r2SCAN+rVV10 run on α-cristobalite SiO2(101) with 4.9 single silanols per nm², reaction O-H* + AlMe2(OiPr) → O-AlMe2* + iPrOH (first ligand exchange), 1.63 nm² cell finished: highest occupied level of the slab (before the step, relative to vacuum) = -8.31 eV, lowest unoccupied level of the slab (before the step, relative to vacuum) = -1.59 eV, change in the cell's outward dipole (at the transition state, from the surface before the step) = 0.44 e Å
r2SCAN+rVV10 run on Si(100)-(2×1), with one NH2 and one H on each dimer, and every NH2 on the same side of the row, reaction N-H* + Si2Cl6 → N-Si(SiCl3)Cl2* + HCl (first ligand exchange; SiCl3 = trichlorosilyl), 1.18 nm² cell (remark: its k-points omit Γ, so the gap may be too wide) finished: highest occupied level of the slab (before the step, relative to vacuum) = -4.53 eV, lowest unoccupied level of the slab (before the step, relative to vacuum) = -3.01 eV, highest occupied level of the slab (after the step, with any gaseous product gone, relative to vacuum) = -4.97 eV
r2SCAN+rVV10 run on amorphous HfO2 with 6.7 OH per 100 Å² of surface, inhibitor layer of butyl(dimethylamino)dimethylsilane (bound by SiMe2(nBu)(NMe2) + H* → SiC6H15* + C2H7N), 1.19 nm² supercell, coverage of 0.8 molecules/nm² (remark: one patch of a glass that a learned potential made) finished: highest occupied level of the slab (relative to vacuum) = -5.74 eV, lowest unoccupied level of the slab (relative to vacuum) = -1.45 eV
r2SCAN+rVV10 run on a-Si3N4 (4.3 F nm⁻², 4.3 NH nm⁻²), etch step (*N)2SiF2 + CH3F(g) → (*N)SiF3 + *N(CH3) (CH3F breaking the Si-N back bond; once the site has reacted with 1 HF), at the Si atom initially bonded to two F (1.58, 1.58 Å) and two N (1.72, 1.74 Å), 1.72 Å bond cleaved, 1.16 nm² surface cell (remark: one patch of a glass that a learned potential made; one site of one small amorphous model; the surface is metastable, as it has a lower form) finished: highest occupied level of the slab (before the step, relative to vacuum) = -6.28 eV, lowest unoccupied level of the slab (before the step, relative to vacuum) = -2.10 eV, change in the cell's outward dipole (at the transition state, from the surface before the step) = 0.29 e Å, Hirshfeld charge of the reacting N atom (at the transition state) = -0.30 e
r2SCAN+rVV10 run on dimerized Ge(100)-(2×1) with one terminal Ge-Br bond per dimer atom, etch step (*Ge)2(*GeBr)GeBr + Br2(g) → (*Ge)2GeBr2 + *GeBr2 (Br2 breaking the Ge-Ge dimer bond), simulation cell of 1.28 nm² (remark: its k-points omit Γ, so the gap may be too wide) finished: highest occupied level of the slab (before the step, relative to vacuum) = -6.05 eV, lowest unoccupied level of the slab (before the step, relative to vacuum) = -4.78 eV